* gas-phase dissociative electron attachment e⁻ + InMeBr → InBr⁻ + CH3: PBE0-D3(BJ)//ωB97X-D3(BJ) (remark: not checked against measurements) 0 K thermochemical threshold energy 0.05 eV
* gas-phase dissociative electron attachment e⁻ + YMeCl2 → YMeCl⁻ + Cl: CCSD(T)//ωB97X-D3(BJ) (remark: not checked against measurements) 0 K thermochemical threshold energy 3.98 eV
* gas-phase SH⁺ formation via e⁻ + CH2SH → CH2 + SH⁺ + 2e⁻, parent molecule: sulfanylmethyl radical: B2GP-PLYP-D3(BJ)//ωB97X-D3(BJ) (remark: not checked against measurements) 0 K thermochemical threshold energy 14.04 eV
* gas-phase ion-pair formation e⁻ + RuCpMe → RuCp⁺ + CH3⁻ + e⁻: r2SCAN-D4//ωB97X-D3(BJ) (remark: not checked against measurements) 0 K thermochemical threshold energy 8.77 eV
* gas-phase ion-pair formation e⁻ + SiF3(NEt2) → SiF3⁻ + NEt2⁺ (rearranged) + e⁻: B2GP-PLYP-D3(BJ)//ωB97X-D3(BJ) (remark: not checked against measurements) 0 K thermochemical threshold energy 7.25 eV
* gas-phase dissociative electron attachment e⁻ + WOCl4(PMe3) → WOCl4⁻ + PMe3: r2SCAN-D4//ωB97X-D3(BJ) (remark: not checked against measurements) 0 K thermochemical threshold energy -2.33 eV
* SnS + S⁻ channel of DEA to gaseous SnS2: r2SCAN-D4//ωB97X-D3(BJ) (remark: not checked against measurements) 0 K thermochemical threshold energy 0.38 eV
* gas-phase ion-pair formation e⁻ + Sn(vinyl) → Sn⁺ + C2H3⁻ + e⁻: PBE0-D3(BJ)//ωB97X-D3(BJ) (remark: not checked against measurements) 0 K thermochemical threshold energy 9.24 eV